Calculated properties

We ran PET-OMat-S+D3(BJ) (machine-learned potential) on Ga<sub>12</sub>RuFe<sub>3</sub> (Amm2, No. 38) and found that its volume per atom is 16.1 Å3/atom. When Ir<sub>7</sub>NiTa<sub>4</sub> (C2/m, No. 12) (-1% (001) biaxial strain) is calculated with r2SCAN+rVV10+SOC, the volume per atom is 14.7 Å3/atom. When Pt<sub>4</sub>Ti<sub>3</sub> (I4/mmm, No. 139) (uniaxial strain ε = +0.8% along [100]) is calculated with HSE06, the volume per atom is 15.9 Å3/atom. When half-Heusler SnCoV (F-43m, No. 216) is calculated with LDA, the volume per atom is 15.2 Å3/atom. We ran r2SCAN-L on Al<sub>3</sub>Cu<sub>2</sub> (P-3m1, No. 164) and found that its volume per atom is 14.6 Å3/atom. When Zr<sub>2</sub>Mg<sub>3</sub> (R-3m, No. 166) is calculated with PBEsol, the volume per atom is 22.6 Å3/atom. We ran PET-MAD-S 1.6 (machine-learned potential) on La<sub>4</sub>N<sub>2</sub>S<sub>3</sub> (C2/c, No. 15) and found that its volume per atom is 23.7 Å3/atom. When Li<sub>2</sub>SiS<sub>3</sub> (Cmc2<sub>1</sub>, No. 36) (external pressure of 6 GPa) is calculated with PBEsol, the volume per atom is 17.1 Å3/atom. When RhVGe (F-43m, No. 216) is calculated with rSCAN, the volume per atom is 15.9 Å3/atom. We ran HSE06 on AlPd<sub>2</sub>Nb (P4/mmm, No. 123) and found that its volume per atom is 15.0 Å3/atom. When In<sub>2</sub>B<sub>2</sub>AsP<sub>3</sub> (P3m1, No. 156) is calculated with r²SCAN, the volume per atom is 18.4 Å3/atom. We ran SevenNet-l3i5 (machine-learned potential) on Ta<sub>2</sub>Lu<sub>4</sub>ScYO<sub>14</sub> (C2/m, No. 12) and found that its volume per atom is 12.7 Å3/atom. We ran PBEsol on Ga<sub>4</sub>NP<sub>2</sub>As (Pmm2, No. 25) and found that its volume per atom is 18.2 Å3/atom. When RuSrTeO<sub>6</sub> (P312, No. 149) (uniaxial strain ε = -2.4% along [0001]) is calculated with BEEF-vdW, the volume per atom is 14.5 Å3/atom. When W<sub>3</sub>Mo (Immm, No. 71) is calculated with EAM (force field), the volume per atom is 15.9 Å3/atom. When BiAg<sub>2</sub>NaBr<sub>3</sub>Cl<sub>3</sub> (P1, No. 1) is calculated with PBEsol, the volume per atom is 27.5 Å3/atom. We ran HSE06 on K<sub>2</sub>NaCsI<sub>4</sub> (P2/m, No. 10) and found that its volume per atom is 46.6 Å3/atom. We ran PBEsol on HfYB<sub>4</sub> (P6/mmm, No. 191) and found that its volume per atom is 10.7 Å3/atom. When Nb3Cr (P4/mmm) is calculated with SevenNet-l3i5 (machine-learned potential), the volume per atom is 16.9 Å3/atom. We ran PBEsol on Ni<sub>2</sub>NbHf<sub>3</sub> (Fmm2, No. 42) and found that its volume per atom is 16.7 Å3/atom. When Cu<sub>2</sub>AgI<sub>4</sub> (P-42m, No. 111) (-1.2% (001) biaxial strain) is calculated with r²SCAN, the volume per atom is 32.3 Å3/atom. We ran SCAN on InPd (P6/mmm, No. 191) and found that its volume per atom is 20.1 Å3/atom. When Ga4TeS3 (P3m1) (-2.25% biaxial strain in the (0001) plane) is calculated with HSE06+D3(BJ), the volume per atom is 21.9 Å3/atom. When Mo<sub>2</sub>WTa (Cmmm, No. 65) is calculated with optPBE-vdW, the volume per atom is 16.5 Å3/atom.